Simulation summary

PBEsol predicts that the (010) surface of HfSiO4 in Cmmm (9.8 Å film) has an ionisation energy of 6.8 eV.
PBE0@PBE predicts that the (1 0 0) facet of SiGeO₄ in Cmmm (thickness t = 9.2 Å) has an ionisation energy of 9.6 eV.
PBE gives the (11-20) facet of In₂CTe in R3m (thickness t = 8.0 Å) an ionisation energy of 4.9 eV.
PBEsol gives the (1 1 0) facet of chalcopyrite AgAlTe₂ (thickness t = 6.6 Å) an ionisation energy of 5.4 eV.